DFT results

PBEsol run on Pt₂B in P6₃/mmc finished: mean density of states in a window of roughly ±0.2 eV centred on E_F = 0.573 states/eV per atom
r2SCAN run on tistarite (titanium sesquioxide), +1.5% uniaxial deformation along [11̄00] finished: mean density of states in a window of roughly ±0.2 eV centred on E_F = 0.408 states/eV per atom, total energy per atom referenced to zero strain = 1.495 meV per atom, uniaxial stress (+ tensile, − compressive) = 3.539 GPa
PBEsol run on Ta₄N₅ in I4/m, -3% biaxial strain parallel to (100), zero out-of-plane strain finished: mean density of states in a window of roughly ±0.2 eV centred on E_F = 0.163 states/eV per atom, total energy per atom referenced to zero strain = 57.96 meV per atom, avg. in-plane stress (+ = tension) = -30.04 GPa
PBEsol run on Cu2YMnSe4 in I-42m finished: mean density of states in a window of roughly ±0.2 eV centred on E_F = 0.515 states/eV per atom, degree of spin polarisation around E_F = 99.17 %, largest single-site spin moment (m_max) = 3.638 Bohr magnetons
LDA run on Mn₂PdNiSb₂ in R3m, +2% biaxial strain parallel to (0001), zero out-of-plane strain finished: mean density of states in a window of roughly ±0.2 eV centred on E_F = 0.285 states/eV per atom, degree of spin polarisation around E_F = 75.19 %, largest single-site spin moment (m_max) = 3.959 Bohr magnetons
r2SCAN+D3(BJ)+SOC run on Nb4W5 in I4/mmm, +3.6% uniaxial strain along [110] finished: mean density of states in a window of roughly ±0.2 eV centred on E_F = 0.557 states/eV per atom, total energy per atom referenced to zero strain = 14.04 meV per atom, uniaxial stress (+ tensile, − compressive) = 7.973 GPa
PBEsol run on PdIn in Cmcm finished: mean density of states in a window of roughly ±0.2 eV centred on E_F = 0.344 states/eV per atom, G_H = 17.17 GPa, Hill-averaged Young's modulus = 48.89 GPa, VRH Poisson's ratio = 0.424, speed of sound (longitudinal, polycrystalline) = 3.747 km s⁻¹, polycrystalline shear wave velocity = 1.362 km s⁻¹
r2SCAN run on Pt₂CoNiGe₂ in P4̄m2 finished: mean density of states in a window of roughly ±0.2 eV centred on E_F = 0.433 states/eV per atom
r2SCAN run on Hf₂OCl₅ in I4/mmm, (001) in-plane biaxial strain of +2% finished: mean density of states in a window of roughly ±0.2 eV centred on E_F = 0.342 states/eV per atom, avg. in-plane stress (+ = tension) = 2.810 GPa
vdW-DF2 run on Ta₄Rh in I4/m finished: mean density of states in a window of roughly ±0.2 eV centred on E_F = 0.764 states/eV per atom
HSE06 run on Pd₄Cu₃Sn₂ in C2/m, (100) in-plane biaxial strain of -2% finished: mean density of states in a window of roughly ±0.2 eV centred on E_F = 0.217 states/eV per atom, total energy per atom referenced to zero strain = 10.04 meV per atom, avg. in-plane stress (+ = tension) = -5.124 GPa
LDA run on ordered Mg₀.₅Zn₀.₅S₀.₅Se₀.₅ in P2/m, under an applied pressure of 9 GPa finished: mean density of states in a window of roughly ±0.2 eV centred on E_F = 0.181 states/eV per atom